First-principles data

compound & symmetry & case & functional & d$_{NN}$(Si–O) at q = +4 [Å] & d$_{NN}$(Si–O) at q = +2 [Å] & d$_{NN}$(Si–O) at q = 0 [Å] & d$_{NN}$(Si–O) at q = -2 [Å] \\
\hline
monoclinic HfZrO$_{4}$ & P2$_{1}$ & Si$_\text{i}$ defect, an ordered alloy & r²SCAN & 1.75 & 1.73 & 1.71 & 1.76 \\